DFT results

| crystal | case | theory | remark | core-level Ti 2p3/2 binding-energy shift (relative to the substrate's own line) [eV] | initial-state part of the Ti 2p3/2 shift (relative to the substrate's own line) [eV] | final-state (screening) part of the Ti 2p3/2 shift (relative to the substrate's own line) [eV] |
|---|---|---|---|---|---|---|
| NH-terminated TiN(111) (1 ML of NH on the sites of the next N layer) | surface Ti atom (bonded to 3 N, and to 2 Cl of the adsorbate; 1.0 Å above the adsorbate-free surface's top heavy atom) beside reacted Cl2 (split into 2 × Cl (on Ti)), 1.08 nm⁻² coverage | r2SCAN ΔSCF on r2SCAN+rVV10 geometries | its lab check passed, but had no case like this; an idealized termination; other products may be lower | 1.16 | 0.86 | 0.30 |